Simulation summary

compound	symmetry	case	method	remark	result
RhPoBr	C2/m, no. 12	-	r2SCAN+D3(BJ)	-	directional harmonic mean hole mass ⟨1/mh*⟩⁻¹ 0.766 m₀
Ca3Bi3As2PSe3	Cm, no. 8	-	GLLB-SC	-	directional harmonic mean hole mass ⟨1/mh*⟩⁻¹ 0.522 m₀
Al2SiSe	I-42d	-	r2SCAN meta-GGA	-	directional harmonic mean hole mass ⟨1/mh*⟩⁻¹ 0.565 m₀; G_Hill 36.26 GPa; Hill-averaged Young's modulus 91.92 GPa; single-crystal elastic constant C11 97.05 GPa; single-crystal elastic constant C12 51.85 GPa; single-crystal elastic constant C13 48.01 GPa
SrMg5TeSe5	P1	-	r2SCAN meta-GGA	-	directional harmonic mean hole mass ⟨1/mh*⟩⁻¹ 0.468 m₀; enthalpy of mixing ΔH_mix from the C2/m end members SrMg5Te6 and SrMg5Se6 16.69 meV/atom
Al4P3As	P3m1, no. 156	-	DFT (PBEsol)	-	directional harmonic mean hole mass ⟨1/mh*⟩⁻¹ 0.364 m₀; G_Hill 42.37 GPa; Hill-averaged Young's modulus 108.6 GPa; single-crystal elastic constant C11 145.8 GPa; single-crystal elastic constant C12 58.37 GPa
Be8Se5O3	Cm, no. 8	-	r2SCAN meta-GGA	-	directional harmonic mean hole mass ⟨1/mh*⟩⁻¹ 0.532 m₀; median energy of optical excitations 7.674 eV
Cs2AgCoI5Cl	Cm, no. 8	-	DFT (PBEsol)	doubtful	directional harmonic mean hole mass ⟨1/mh*⟩⁻¹ 1.923 m₀
AgAu2VSe4	P-42m	-	HSE06 hybrid DFT	-	directional harmonic mean hole mass ⟨1/mh*⟩⁻¹ 0.428 m₀
cadmium(II) bromide (CdBr2)	R-3m, no. 166	ultrathin sheet, 1 layer	r2SCAN+rVV10	-	directional harmonic mean hole mass ⟨1/mh*⟩⁻¹ 0.885 m₀
Al5PSb4	Imm2, no. 44	-	WC	-	directional harmonic mean hole mass ⟨1/mh*⟩⁻¹ 0.300 m₀
Na2ZnSnS4	I-42m, no. 121	-	DFT-LDA	doubtful	directional harmonic mean hole mass ⟨1/mh*⟩⁻¹ 1.507 m₀
Ba2SrSb2	P-3m1, no. 164	-	r2SCAN meta-GGA	-	directional harmonic mean hole mass ⟨1/mh*⟩⁻¹ 0.327 m₀
CuAgB2S4	I-4, no. 82	-	r2SCAN meta-GGA	-	directional harmonic mean hole mass ⟨1/mh*⟩⁻¹ 0.846 m₀; G_Hill 44.61 GPa; Hill-averaged Young's modulus 117.9 GPa; enthalpy of mixing ΔH_mix from the I-42d end members CuBS2 and AgBS2 33.86 meV/atom; VRH Poisson's ratio 0.321; speed of sound (longitudinal, polycrystalline) 6.195 km/s
LiCd2GaTe4	I-42m	-	PBEsol+D3(BJ)	-	directional harmonic mean hole mass ⟨1/mh*⟩⁻¹ 0.272 m₀; G_Hill 12.98 GPa; Hill-averaged Young's modulus 35.09 GPa; single-crystal elastic constant C11 50.49 GPa; single-crystal elastic constant C12 32.53 GPa; single-crystal elastic constant C13 34.85 GPa
VTeI	P21/m	-	rev-vdW-DF2	doubtful	directional harmonic mean hole mass ⟨1/mh*⟩⁻¹ 1.343 m₀
Li2TlCl3	Immm, no. 71	-	mBEEF	-	directional harmonic mean hole mass ⟨1/mh*⟩⁻¹ 0.931 m₀
Al2GeTe	I-42d, no. 122	-	BEEF-vdW	-	directional harmonic mean hole mass ⟨1/mh*⟩⁻¹ 0.197 m₀; G_Hill 28.75 GPa; Hill-averaged Young's modulus 71.92 GPa; single-crystal elastic constant C11 73.90 GPa; single-crystal elastic constant C12 34.58 GPa; single-crystal elastic constant C13 34.59 GPa
CsAuClF2	C2/m, no. 12	-	r2SCAN meta-GGA	doubtful	directional harmonic mean hole mass ⟨1/mh*⟩⁻¹ 4.270 m₀
Mg4Te3S	Cm, no. 8	-	r2SCAN meta-GGA	-	directional harmonic mean hole mass ⟨1/mh*⟩⁻¹ 0.560 m₀; G_Hill 14.72 GPa; Hill-averaged Young's modulus 39.46 GPa; enthalpy of mixing ΔH_mix from the P63mc end members MgTe and MgS 42.05 meV/atom; VRH Poisson's ratio 0.340; speed of sound (longitudinal, polycrystalline) 4.181 km/s
Sn2PtS6	C2/m	-	r2SCAN+D3(BJ)+SOC	-	directional harmonic mean hole mass ⟨1/mh*⟩⁻¹ 0.739 m₀
SrSnS2	P2_1/m, no. 11	-	DFT (PBEsol)	-	directional harmonic mean hole mass ⟨1/mh*⟩⁻¹ 0.181 m₀; G_Hill 24.35 GPa; Hill-averaged Young's modulus 62.18 GPa; VRH Poisson's ratio 0.277; speed of sound (longitudinal, polycrystalline) 4.242 km/s
BaSrPbV2O8	R3m, no. 160	-	GAM	doubtful	directional harmonic mean hole mass ⟨1/mh*⟩⁻¹ 2.775 m₀
YPSe4	P-1, no. 2	ultrathin sheet, 1 layer	rVV10	-	directional harmonic mean hole mass ⟨1/mh*⟩⁻¹ 1.048 m₀
In4PAs3	Pmn2_1, no. 31	-	r2SCAN meta-GGA	doubtful: the gap is so narrow that the bands may be inverted	directional harmonic mean hole mass ⟨1/mh*⟩⁻¹ 0.060 m₀
Al2SiTe	I-42d, no. 122	-	optB88-vdW	-	directional harmonic mean hole mass ⟨1/mh*⟩⁻¹ 0.260 m₀
CaS2C2O6F6	R-3	sheet, 1 layer	r2SCAN+D3(BJ)	doubtful	directional harmonic mean hole mass ⟨1/mh*⟩⁻¹ 4.187 m₀
GaSiGe2C3N	Pm, no. 6	-	TASK	-	directional harmonic mean hole mass ⟨1/mh*⟩⁻¹ 0.536 m₀
SnPb2O4	P1	-	rev-vdW-DF2	-	directional harmonic mean hole mass ⟨1/mh*⟩⁻¹ 1.526 m₀; enthalpy of mixing ΔH_mix from the P21/c end members Sn3O4 and Pb3O4 -49.34 meV/atom
Mg2ZnHgSe2Te2	Amm2, no. 38	-	DFT (PBEsol)	-	directional harmonic mean hole mass ⟨1/mh*⟩⁻¹ 0.219 m₀; G_Hill 15.31 GPa; Hill-averaged Young's modulus 41.27 GPa; maximum phonon frequency at Γ (simulation cell) 284.8 cm-1; enthalpy of mixing ΔH_mix from the Amm2 end members Zn3HgSe2Te2 and Mg3HgSe2Te2 10.89 meV/atom; VRH Poisson's ratio 0.348
Al2InGaP3Sb	Amm2, no. 38	-	r2SCAN meta-GGA	-	directional harmonic mean hole mass ⟨1/mh*⟩⁻¹ 0.210 m₀; G_Hill 41.84 GPa; Hill-averaged Young's modulus 105.5 GPa; enthalpy of mixing ΔH_mix from the Amm2 end members In3GaP3Sb and Al3GaP3Sb -10.09 meV/atom; VRH Poisson's ratio 0.261; Vickers hardness predicted by an empirical model 6.318 GPa
Al4ZrSiO10	Amm2	-	optB86b-vdW	-	directional harmonic mean hole mass ⟨1/mh*⟩⁻¹ 1.337 m₀
MgGa2Te4	C2, no. 5	-	r2SCAN meta-GGA	-	directional harmonic mean hole mass ⟨1/mh*⟩⁻¹ 0.340 m₀